At the DFT (PBEsol) level, Ag2TaNbO6 (R3) (+2% biaxial strain in the (0001) plane) shows a volume of 12.2 Å³ per atom.